| crystal | symmetry | case | functional | remark | result |
|---|---|---|---|---|---|
| tetragonal CaTiIrAl intermetallic | P4/nmm | - | DFT (r2SCAN) | doubtful | density of states within about 0.4 eV of the Fermi energy 0.343 states/eV per atom |
| tetragonal ordered Ta₀.₅Nb₀.₅W₀.₅Mo₀.₅ | P4/nmm | - | HSE12s | - | density of states within about 0.4 eV of the Fermi energy 0.656 states/eV per atom |
| hexagonal titanium nitride | P6₃/mmc | - | SCAN+rVV10 | - | density of states within about 0.4 eV of the Fermi energy 0.423 states/eV per atom; ΔE relative to the WC-type structure -105.7 meV per atom |
| orthorhombic arsenic | Imma | - | HSE06+D3(BJ) | - | density of states within about 0.4 eV of the Fermi energy 0.078 states/eV per atom |
| monoclinic VWMo₂Se₅Te₃ | Pm | - | r2SCAN+D3(BJ) | doubtful: the average over energy may be far from the value at the Fermi level itself, and can even change the other way | density of states within about 0.4 eV of the Fermi energy 0.390 states/eV per atom |
| tetragonal Ni₄Nb₂TaHfSi₈ | I4mm | NM calculation | HSEsol | - | density of states within about 0.4 eV of the Fermi energy 0.457 states/eV per atom |
| hexagonal La₁₂PdAuIn₄ intermetallic | P6̄2m | -1.5% equibiaxial strain in (0001) | hybrid DFT (HSE06) | - | density of states within about 0.4 eV of the Fermi energy 0.989 states/eV per atom; average in-plane stress (tensile positive) -0.877 GPa |
| trigonal antimony selenobromide | P3m1 | P3m1 chemical order, 12% hetero-pairs | HSE06+D3(BJ) | - | density of states within about 0.4 eV of the Fermi energy 0.332 states/eV per atom |